DFT results

r²SCAN gives GaNb3P6O24 (No. 146) (at a temperature of 300 K) a lattice thermal conductivity (a) of 1.9 W/(m K), a lattice thermal conductivity (b) of 1.9 W/(m K) and a lattice thermal conductivity (c) of 1.6 W/(m K).
r²SCAN with spin–orbit coupling predicts that GaIrCoTi (No. 216) has an orbital moments (spins along b, Co) of 0.030 μB, an orbital moments (spins along b, Ir) of 0.021 μB, an orbital moments (spins along [1 0 −1], Co) of 0.031 μB and an orbital moments (spins along [1 0 −1], Ir) of 0.008 μB.
r²SCAN with HSE06 band edges predicts that an Ir_Ti center in rutile TiO2 (growth conditions most conducive to defect formation) (remark: further charges may be stable) has a formation energy with Fermi level at valence band top (charge +3) of -2.79 eV, a formation energy with Fermi level at valence band top (charge +2) of -2.11 eV, a formation energy with Fermi level at valence band top (charge +1) of -0.98 eV and a formation energy with Fermi level at valence band top (charge 0) of 0.63 eV.
r²SCAN with HSE06 band edges gives S on N's site in Ca4(CN2)N2 (Pnma) (site 4c at 0.5 0.25 0.62, in the growth that favours it most) (remark: further charges may be stable) a formation energy with Fermi level in mid gap of 0.95 eV.